Calculated properties

Er2CuGa (P4/mmm, no. 123) / r²SCAN / density: 9.31 g/cm³ / energy above competing phases: 41 meV/atom / states at Fermi level: 0.54 per eV per atom
Cu3HfTe4 (P-43m) / rev-vdW-DF2 / density: 6.98 g/cm³ / energy above competing phases: 41 meV/atom / states at Fermi level: 0.72 per eV per atom
CsAlS2 (C2/c, no. 15) / r2SCAN+rVV10 / density: 3.36 g/cm³ / energy above competing phases: -74 meV/atom / cohesive energy: 4.23 eV/atom
MnFe2Ga3 (P4/mmm, no. 123) / r²SCAN / density: 7.85 g/cm³ / energy above competing phases: 31 meV/atom / cohesive energy: 3.64 eV/atom / states at Fermi level: 0.41 per eV per atom
CaZnF4 (I41/a, no. 88) / r2SCAN+rVV10 / density: 4.03 g/cm³ / energy above competing phases: 14 meV/atom / cohesive energy: 4.68 eV/atom
Pd5B2 (C2/c, no. 15) / r²SCAN / density: 10.58 g/cm³ / energy above competing phases: 8 meV/atom / cohesive energy: 4.96 eV/atom / states at Fermi level: 0.31 per eV per atom [experiment: density = 10.684 g/cm³ (X-ray)]
CuHgSe2 (P21/c, no. 14) / r²SCAN / density: 7.87 g/cm³ / energy above competing phases: 112 meV/atom / cohesive energy: 2.47 eV/atom / states at Fermi level: 0.03 per eV per atom
InGa2AlO6 (Pna21) / r²SCAN / density: 5.87 g/cm³ / energy above competing phases: 44 meV/atom / cohesive energy: 5.16 eV/atom
CrFe11Si4 (R-3m) / r²SCAN / density: 7.28 g/cm³ / energy above competing phases: 44 meV/atom / cohesive energy: 4.76 eV/atom / states at Fermi level: 0.61 per eV per atom
NaCrGe2O6 (C2/c, no. 15) / r2SCAN+U / density: 4.59 g/cm³ / energy above competing phases: -6 meV/atom
Y3Zr2N4 (C2/m, no. 12) / r²SCAN / density: 6.13 g/cm³ / energy above competing phases: 66 meV/atom / cohesive energy: 6.47 eV/atom / states at Fermi level: 0.32 per eV per atom
ScTa5C5 (C2/m) / r²SCAN / density: 12.64 g/cm³ / energy above competing phases: 28 meV/atom / cohesive energy: 8.19 eV/atom / states at Fermi level: 0.27 per eV per atom
CrThN2 (P4/mmm, no. 123) / r²SCAN / density: 9.84 g/cm³ / energy above competing phases: 51 meV/atom / cohesive energy: 6.12 eV/atom / states at Fermi level: 0.55 per eV per atom
Zr10In3Sb3 (P-62m, no. 189) / r²SCAN / density: 7.42 g/cm³ / energy above competing phases: 4 meV/atom / cohesive energy: 5.09 eV/atom / states at Fermi level: 0.48 per eV per atom
VFe6Ge (R-3m) / r²SCAN / density: 7.89 g/cm³ / energy above competing phases: 29 meV/atom / cohesive energy: 4.65 eV/atom / states at Fermi level: 0.56 per eV per atom
C49 hafnium digermanide / r²SCAN / density: 10.08 g/cm³ / energy above competing phases: -22 meV/atom / cohesive energy: 5.21 eV/atom / states at Fermi level: 0.26 per eV per atom